crystal	system	functional	remark	result
interstitial H in a non-crystalline In-Si-Zn mixed oxide (In:Si:Zn = 3:1:2 by moles of metal)	E_F = E_CBM, μ = ½E(H2)	HSE06 (relaxed in HSE06)	a learned potential made the glass; not checked against measurements; some of its traps are shallow in r2SCAN, and may ionise in a larger cell	standard deviation of the defect formation energy across sites (q = -1) 0.45 eV
interstitial Cl in a non-crystalline In-Ga-Zn mixed oxide (In:Ga:Zn = 2:1:1 by moles of metal)	E_F = E_CBM, μ = ½E(Cl2)	HSE06 (relaxed in HSE06)	a learned potential made the glass; not checked against measurements	standard deviation of the defect formation energy across sites (q = -1) 0.53 eV
interstitial H in amorphous In-Y oxide (In:Y = 5:1)	Fermi level at the conduction band minimum, against ½H2	DD-PBE0	a learned potential made the glass; not checked against measurements	standard deviation of the defect formation energy across sites (q = +1) 0.26 eV; SD over sites of the formation energy E_f in the -1 charge state (non-hydride configurations excluded at -1) 0.36 eV
N_O in amorphous Ga-Zn oxide (Ga:Zn = 5:1)	E_F = E_CBM, μ referenced to ½N2 and ½O2	HSE06 (relaxed in HSE06)	a learned potential made the glass; not checked against measurements, and a related check on crystals missed	standard deviation of the defect formation energy across sites (q = +1) 0.47 eV; standard deviation of the defect formation energy across sites (q = 0) 0.16 eV; standard deviation of the defect formation energy across sites (q = -1) 0.22 eV
an O vacancy holding one H in amorphous Sn-Zn oxide (Sn:Zn = 2:1)	Fermi level at the conduction band minimum, against ½O2 and ½H2	r²SCAN	a learned potential made the glass; not checked against measurements; some of its traps are shallow in r2SCAN, and may ionise in a larger cell; at some sites another trap is over 1 eV lower	standard deviation of the defect formation energy across sites (q = -1) 0.81 eV
one H atom captured by and sitting in an O vacancy of amorphous SnO2	E_F = E_CBM, μ referenced to ½O2 and ½H2	HSE06 (relaxed in HSE06)	a learned potential made the glass; not checked against measurements	standard deviation of the defect formation energy across sites (q = +1) 0.46 eV
an O vacancy holding one H in amorphous In2O3 (in cells of 150 atoms)	Fermi level at the conduction band minimum, against ½O2 and ½H2	HSE06 (relaxed in HSE06)	a learned potential made the glass; not checked against measurements; some of its traps are shallow in r2SCAN, and may ionise in a larger cell	standard deviation of the defect formation energy across sites (q = -1) 0.91 eV
an O vacancy in amorphous In-Ga-Sn oxide (In:Ga:Sn = 1:1:1)	Fermi level at the conduction band minimum, against ½O2	HISS	a learned potential made the glass; not checked against measurements	standard deviation of the defect formation energy across sites (q = +2) 0.75 eV
interstitial H in amorphous In-Hf-Zn oxide (In:Hf:Zn = 3:1:2)	Fermi level at the conduction band minimum, against ½H2	HSE	a learned potential made the glass; not checked against measurements; some of its traps are shallow in r2SCAN, and may ionise in a larger cell	standard deviation of the defect formation energy across sites (q = -1) 0.37 eV